{"compound": "amorphous indium gallium zinc oxide with an atomic ratio of In:Ga:Zn = 1:1:4", "system": "O atom (neighbours Zn at 1.95 Å (which has 4 O), Zn at 1.97 Å (4 O), Zn at 1.99 Å (2 O), Zn at 2.01 Å (3 O); 2.48 Å from the defect) at an O vacancy holding one H (charge -1; as H on metal; the missing O was bonded to 1 In and 3 Zn; nearest metals Zn at 1.6 Å, Zn at 1.8 Å, In at 2.0 Å, Zn at 2.1 Å and Zn at 3.5 Å)", "method": "LAK on r2SCAN geometries", "remark": "such values missed their lab check; a learned potential made the glass; it may ionize in a larger cell; metals trap two of the electrons, and in HSE06 such forms are almost never as stable as charge +1", "¹⁷O C_Q [MHz]": -2.37, "electric-field-gradient (EFG) asymmetry η": 0.54}
{"compound": "amorphous indium gallium zinc oxide with an atomic ratio of In:Ga:Zn = 5:1:6", "system": "O atom (bonded to 1 In, 1 Ga and 2 Zn at 1.88 to 2.29 Å), non-defective cell, melt-quench realization 3", "method": "HSE06 on r2SCAN geometries", "remark": "such values missed their lab check; a learned potential made the glass", "¹⁷O C_Q [MHz]": -2.10}
{"compound": "a-InGaZnO4", "system": "O atom (bonded to 1 In, 1 Ga and 2 Zn at 1.85 to 2.35 Å), non-defective cell, melt-quench realization 3", "method": "HSE06 on r2SCAN geometries", "remark": "such values missed their lab check; a learned potential made the glass", "¹⁷O C_Q [MHz]": -2.97}
{"compound": "amorphous In-Ga-Zn oxide (In:Ga:Zn = 1:2:1)", "system": "O atom (bonded to 1 In, 1 Ga and 1 Zn; 3.00 Å from the defect) at an O vacancy (charge +2; the missing O was bonded to 3 Ga; nearest metals Ga at 2.0 Å, Ga at 2.1 Å, Ga at 2.2 Å, Zn at 2.7 Å and Zn at 3.1 Å)", "method": "HSE06 on r2SCAN geometries", "remark": "such values missed their lab check; a learned potential made the glass", "¹⁷O C_Q [MHz]": 6.00}
{"compound": "a-Ga2O3", "system": "O atom (of a hydroxyl; neighbours Ga at 1.83 Å (which has 4 O), Ga at 1.93 Å (5 O); H at 1.019 Å; 1.02 Å from the defect) at interstitial H (charge -1; as a hydroxyl; nearest metals Ga at 2.2 Å, Ga at 2.7 Å, Ga at 3.0 Å, Ga at 3.2 Å and Ga at 3.3 Å)", "method": "HSE06 on r2SCAN geometries", "remark": "such values missed their lab check; a learned potential made the glass; metals trap two of the electrons, and in HSE06 such forms are almost never as stable as charge +1; includes a lasting rearrangement of the glass", "¹⁷O C_Q [MHz]": 6.70, "electric-field-gradient (EFG) asymmetry η": 0.35}
{"compound": "amorphous In-Ga mixed oxide with a molar In-to-Ga ratio of 3:1", "system": "O atom (bonded to 3 In and 1 Ga; 2.73 Å from the defect) at an O vacancy (charge +2; the missing O was bonded to 2 In and 2 Ga; nearest metals In at 2.2 Å, Ga at 2.4 Å, In at 2.5 Å, Ga at 2.6 Å and Ga at 3.4 Å)", "method": "r²SCAN", "remark": "such values missed their lab check; a learned potential made the glass; includes a lasting rearrangement of the glass", "¹⁷O C_Q [MHz]": 2.31, "electric-field-gradient (EFG) asymmetry η": 0.88}
{"compound": "amorphous In-Zn mixed oxide with a molar In-to-Zn ratio of 1:1", "system": "O atom (bonded to 3 In and 1 Zn; to 4 In and 1 Zn without the defect; 3.10 Å from the defect) at an O vacancy (charge +2; the missing O was bonded to 4 In; nearest metals In at 1.8 Å, In at 2.3 Å, In at 2.7 Å, In at 2.7 Å and In at 3.4 Å)", "method": "LAK on r2SCAN geometries", "remark": "such values missed their lab check; a learned potential made the glass; the structure isn't a minimum in HSE06; includes a lasting rearrangement of the glass", "¹⁷O C_Q [MHz]": 5.01}
{"compound": "amorphous indium gallium zinc oxide with an atomic ratio of In:Ga:Zn = 10:1:1", "system": "O atom (of a hydroxyl; neighbours In at 2.24 Å (which has 5 O), In at 2.29 Å (6 O), In at 2.34 Å (6 O); H at 0.974 Å; 0.97 Å from the defect) at interstitial H (charge +1; as a hydroxyl; nearest metals In at 2.6 Å, In at 2.7 Å, In at 2.8 Å, Ga at 3.0 Å and In at 3.2 Å)", "method": "LAK on r2SCAN geometries", "remark": "such values missed their lab check; a learned potential made the glass", "¹⁷O C_Q [MHz]": -6.30, "electric-field-gradient (EFG) asymmetry η": 0.41}